Calculated properties

* AuLaO (P4/nmm, No. 129): r2SCAN net moment 0.00 μB per atom
* CmC<sub>6</sub> (Cmcm, No. 63): r2SCAN density 6.53 g/cm³, energy above competing phases 78 meV/atom, cohesive energy 7.09 eV/atom, states at Fermi level 0.18 per eV per atom
* Ba1 N2 Ti1(102) slab (Pbca, no. 61): r2SCAN (remark: perhaps lowered by a distortion) surface energy 1.28 J/m²
* Pb<sub>3</sub>Rh<sub>4</sub>La<sub>2</sub> (Cmce, No. 64): r2SCAN+rVV10 volume 21.4 Å³ per atom